DFT results

Q: What does PBEsol give for ScAl3N4 (space group P-43m)?
A: The lowest zone-centre optic mode frequency (negative when imaginary) is 267.6 cm⁻¹, the average high-frequency dielectric constant is 5.421, the orientationally averaged refractive index in the long-wavelength limit is 2.328 and the birefringence Δn (ne − no) is 0.000.

Task: estimate the PET-OMat-S (machine-learned potential) result for InAlGa2Sb4 (space group Pmm2) (+4.5% axial strain in the [010] direction).
Answer: atomic volume 32.3 Å^3/atom